Calculated properties

| Formula | Space group | Functional | Formation energy from the elements [eV/atom] |
|---|---|---|---|
| IrW<sub>2</sub>N | P-6m2, #187 | r²SCAN | -0.35 |
| Al<sub>3</sub>CdSiP<sub>5</sub> | P2<sub>1</sub>, #4 | r²SCAN | -0.55 |
| Li<sub>6</sub>O<sub>2</sub>Te | Fd-3m, #227 | r²SCAN | -1.68 |
| Zr<sub>5</sub>CN<sub>4</sub> | P6<sub>3</sub>/mmc, #194 | r²SCAN | -1.74 |
| InNi<sub>4</sub>Lu | F-43m, #216 | r²SCAN | -0.39 |
| Zr<sub>2</sub>KN<sub>3</sub> | I4/mmm, #139 | r²SCAN | -1.54 |
| CoScAlO4 | P2/m | r2SCAN+U | -2.96 |
| BiIn<sub>8</sub> | I4/mmm, #139 | r2SCAN+rVV10 | 0.02 |
| Ti<sub>2</sub>NiCuBa<sub>4</sub>O<sub>12</sub> | C2/m, #12 | r²SCAN | -2.54 |
| Co15Pt5Cu7Ge | P-3m1 | r²SCAN | -0.06 |
| Bi<sub>3</sub>NiY<sub>2</sub>La<sub>2</sub>S | R3m, #160 | r2SCAN+rVV10 | -1.30 |
| HfTe<sub>4</sub> | P2<sub>1</sub>/m, #11 | r2SCAN+D4 | -0.58 |